We ran GGA-PBE on TaW2N3 (space group P-6m2) and found that its heat of formation is -0.41 eV atom⁻¹.
We ran PBE+D3 on BaSi2 (space group P6/mmm, No. 191) and found that its heat of formation is -0.38 eV atom⁻¹. As measured, BaSi2 (Pnma) has a formation enthalpy of -0.529 eV/atom (298 K).
We ran GGA-PBEsol on ScInGa4Al2N8 (space group I-4m2, No. 119) (remark: doubtful: it includes the strain energy of another functional's geometry) and found that its heat of formation is -0.98 eV atom⁻¹.
When Ta5W5N12 (space group P321, No. 150) is calculated with GGA-PBE (remark: doubtful: it includes the strain energy of another functional's geometry), the heat of formation is -0.64 eV atom⁻¹.
We ran r2SCAN meta-GGA on CrFeBi2 (space group P-3m1, No. 164) (remark: doubtful: it includes the strain energy of another functional's geometry) and found that its heat of formation is 0.34 eV atom⁻¹.
We ran GGA-PBEsol on CsRbFCl (space group P4/mmm, No. 123) and found that its heat of formation is -2.24 eV atom⁻¹.
We ran DFT-LDA on ordered SnS1.25Se0.75 (space group Cm, No. 8) (remark: doubtful: it includes the strain energy of another functional's geometry) and found that its heat of formation is -0.47 eV atom⁻¹.
We ran rev-vdW-DF2 on Cu3SSe2 (space group P4/nmm, No. 129) and found that its heat of formation is -0.11 eV atom⁻¹.
When ordered VS1.5Se0.5 (space group P-6m2, No. 187) (ordering with P-6m2 symmetry, 15% of pairs unlike) is calculated with PET-OMat-S (machine-learned potential) (remark: doubtful: it includes the strain energy of another functional's geometry), the heat of formation is -0.80 eV atom⁻¹.
When Hf3VCN3 (space group I4mm, No. 107) is calculated with r2SCAN meta-GGA (remark: doubtful: it includes the strain energy of another functional's geometry), the heat of formation is -1.61 eV atom⁻¹.
When HfZrC2 (space group P4/nmm) is calculated with GGA-PBEsol, the heat of formation is -0.98 eV atom⁻¹.
We ran PW91 on LiMgPt4 (space group P-6, No. 174) and found that its heat of formation is -0.56 eV atom⁻¹.
When ZnGePSb (space group Pmm2) is calculated with PET-MAD-S 1.6 (machine-learned potential), the heat of formation is -0.10 eV atom⁻¹.
When Zn2PbGeO6 (space group R3) is calculated with r2SCAN meta-GGA (remark: doubtful: it includes the strain energy of another functional's geometry), the heat of formation is -1.50 eV atom⁻¹.
When SnS2O6 (space group Pa-3, No. 205) is calculated with MACE-MPA-0 (machine-learned potential), the heat of formation is -1.44 eV atom⁻¹.
We ran MACE-MPA-0 (machine-learned potential) on Fe9CoPd2 (space group P4/mmm, No. 123) and found that its heat of formation is 0.04 eV atom⁻¹.
When CuInBr4 (space group C2/m, No. 12) is calculated with PBE+D3(BJ), the heat of formation is -0.78 eV atom⁻¹.
We ran MACE-MPA-0 (machine-learned potential) on Ba2NiCl4I2 (space group I4/mmm) and found that its heat of formation is -1.73 eV atom⁻¹.
When Pb6C5 (space group C2/m, No. 12) is calculated with vdW-DF-cx (remark: doubtful: it includes the strain energy of another functional's geometry), the heat of formation is 1.53 eV atom⁻¹.
We ran vdW-DF-cx on Y2AsPO8 (space group I-4m2) and found that its heat of formation is -2.74 eV atom⁻¹.
We ran MACE-MPA-0 (machine-learned potential) on Zn2Hg2Se3Te (space group Pm) and found that its heat of formation is -0.38 eV atom⁻¹.
We ran GGA-PBEsol on PtPd2NiSi4 (space group Pm) and found that its heat of formation is -0.64 eV atom⁻¹.
When Zr2Co2BiSb (space group R3m, No. 160) is calculated with r2SCAN meta-GGA (remark: doubtful: it includes the strain energy of another functional's geometry), the heat of formation is -0.61 eV atom⁻¹.
We ran PET-OMAD-S (machine-learned potential) on ordered Hf0.5Ti0.5Ge (space group Pmn21, No. 31) and found that its heat of formation is -0.70 eV atom⁻¹.